Calculated properties

Pr3ReO8 (P21/c)
functional: r2SCAN shifted to the HSE06 gap
n∞: 2.31
electronic part of the relative permittivity (εel): 5.34
refractive index at a wavelength of 589 nm: 2.44
optical birefringence (λ → ∞): 0.040
Δn(589 nm): 0.049
Abbe no.: 12